First-principles data

Compound; Case; Theory; Remark; Result
β-Si3N4(0001) with 6.0 OH/nm² and 6.0 NH/nm²; reaction OH* + AcOH → OAc* + H2O (AcOH = acetic acid), cell footprint 1.50 nm², gas pressure set to 10 Pa; transition-state theory on ωB97M-V//r2SCAN+rVV10; "r2SCAN+rVV10 missed its lab check on sticking probabilities; the slab has a lower form"; "Arrhenius activation energy of the reaction from the adsorbed state at 250 °C 1.85 eV; base-10 logarithm of the unimolecular rate constant from the adsorbed state in s⁻¹ at 250 °C -6.4; log10 of the reverse rate constant in s⁻¹ at 250 °C -1.6; log10 γ (γ = reaction probability per collision) at 250 °C -16.2"
bare ruthenium(0001); "reaction C5H7O2* + NH3 → Hacac + NH2* at a full inhibitor layer of acetylacetone (enol) (bound by Hacac → C5H7O2* + ½ H2; 2.5 per nm²), cell footprint 1.57 nm², gas pressure set to 10 Pa"; transition-state theory on r2SCAN+rVV10; "this method missed its lab check on layers' densities and losses; a higher saddle may lie on the way"; "Arrhenius activation energy of the reaction from the adsorbed state at 250 °C 1.36 eV; log₁₀ of the Arrhenius prefactor for the surface reaction starting from the adsorbed state, in s⁻¹, at 250 °C 13.7; base-10 logarithm of the unimolecular rate constant from the adsorbed state in s⁻¹ at 250 °C 0.6; log10 of the reverse rate constant in s⁻¹ at 250 °C 6.4; log10 γ (γ = reaction probability per collision) at 250 °C -9.8"
bare TiN(100) surface; "reaction MoO2Br2 → MoO2Br2* (between the inhibitors) at a full inhibitor layer of aniline (bound by aniline → C6H6N* + ½ H2; 4.5 per nm²), cell footprint 1.78 nm², gas pressure set to 10 Pa"; transition-state theory on rev-vdW-DF2//r2SCAN+rVV10; "not checked against measurements; from a constrained structure, not a true saddle; its electronic state is in doubt; the top may be a constrained point on the way into the layer; with estimated vibrations"; "Arrhenius activation energy of the reaction from the adsorbed state at 400 °C 1.05 eV; base-10 logarithm of the unimolecular rate constant from the adsorbed state in s⁻¹ at 400 °C 4.3"
methyl-terminated amorphous SiO2 with residual OH (2.8 Si-CH3 and 1.4 OH per nm²), a model of SiOCH; "reaction O-H* + Ru(EtCp)(NC4H4) → O-Ru(EtCp)* + pyrrole (Ru(EtCp)(NC4H4) = (ethylcyclopentadienyl)(pyrrolyl)ruthenium) at a full inhibitor layer of bis(dimethylamino)dimethylsilane (bound by SiMe2(NMe2)2 + H* → SiC4H12N* + C2H7N; 0.7 per nm²), cell footprint 1.45 nm², gas pressure set to 10 Pa"; transition-state theory on HSE06-D3(BJ)//r2SCAN+rVV10; "not checked against measurements; from a constrained structure, not a true saddle; one patch of a glass that a learned potential made; the slab may have a lower form; the true top may be higher; with estimated vibrations"; "Arrhenius activation energy of the reaction from the adsorbed state at 250 °C 1.28 eV; base-10 logarithm of the unimolecular rate constant from the adsorbed state in s⁻¹ at 250 °C -0.5; log10 of the reverse rate constant in s⁻¹ at 250 °C 13.0; log10 γ (γ = reaction probability per collision) at 250 °C -13.5"
amorphous Al2O3 with 7.2 OH per nm²; "reaction [C6H5S]* + MoCl5 → Cl* + [C6H5S]MoCl4 at a full inhibitor layer of benzenethiol (bound by PhSH + OH* → C6H5S* + H2O; 2.7 per nm²), 1.11 nm² cell, gas at 10 Pa"; transition-state theory on rev-vdW-DF2//r2SCAN+rVV10; "not checked against measurements; a higher saddle may lie on the way; a lower path may exist; from a constrained structure, not a true saddle; one patch of a glass that a learned potential made; the slab has a lower form; the top may be a constrained point on the way into the layer; with estimated vibrations"; "Arrhenius activation energy of the reaction from the adsorbed state at 400 °C 1.08 eV; base-10 logarithm of the unimolecular rate constant from the adsorbed state in s⁻¹ at 400 °C 7.0; log10 γ (γ = reaction probability per collision) at 400 °C -2.0"
non-crystalline HfO2 with 6.7 surface OH groups per square nanometer; "reaction C3H9OSi* + H2O → C3H10OSi + OH* at a full inhibitor layer of hexamethyldisilazane (bound by SiMe3(NHSiMe3) + H* → SiC3H9* + SiC3H11N; 2.5 per nm²), cell footprint 1.19 nm², gas pressure set to 10 Pa"; transition-state theory on ωB97M-V//r2SCAN+rVV10; "r2SCAN+rVV10 missed its lab check on layers' densities and losses; one patch of a glass that a learned potential made"; "Arrhenius activation energy of the reaction from the adsorbed state at 250 °C 1.06 eV; base-10 logarithm of the unimolecular rate constant from the adsorbed state in s⁻¹ at 250 °C 2.2; log10 of the reverse rate constant in s⁻¹ at 250 °C 9.6; Arrhenius-form activation energy for release of the gaseous product from the surface at 250 °C 0.55 eV; log10(k_des/s⁻¹) of the gaseous product at 250 °C 11.9; log10 γ (γ = reaction probability per collision) at 250 °C -5.5"
bare copper(111); reaction RuCpEt(CO)2 → Ru(C5H5)Et(CO)* + CO* (RuCpEt(CO)2 = dicarbonyl(cyclopentadienyl)(ethyl)ruthenium), cell footprint 0.88 nm², gas pressure set to 10 Pa; transition-state theory on rev-vdW-DF2//r2SCAN+rVV10; this method missed its lab check on sticking probabilities; "Arrhenius activation energy of the reaction from the adsorbed state at 250 °C 0.42 eV; base-10 logarithm of the unimolecular rate constant from the adsorbed state in s⁻¹ at 250 °C 7.5; log10 of the reverse rate constant in s⁻¹ at 250 °C 8.4; log10 of the one-way (forward) rate per site in s⁻¹ at 250 °C, with no reverse reaction -0.2"
bare tungsten(110); "reaction Ru(EtCp)2 → C14H17Ru* + H* (by C-H scission; Ru(EtCp)2 = bis(ethylcyclopentadienyl)ruthenium) at a full inhibitor layer of acetylacetone (enol) (bound by Hacac → C5H7O2* + ½ H2; 2.7 per nm²), less one molecule per cell,, cell footprint 1.48 nm², gas pressure set to 10 Pa"; transition-state theory on r2SCAN+rVV10; "not checked against measurements; a spectator ligand has slipped on or left its metal; with estimated vibrations"; "Arrhenius activation energy of the reaction from the adsorbed state at 250 °C 0.54 eV; log₁₀ of the Arrhenius prefactor for the surface reaction starting from the adsorbed state, in s⁻¹, at 250 °C 13.1; base-10 logarithm of the unimolecular rate constant from the adsorbed state in s⁻¹ at 250 °C 7.9; log10 of the reverse rate constant in s⁻¹ at 250 °C 4.2; log10 γ (γ = reaction probability per collision) at 250 °C 0.0"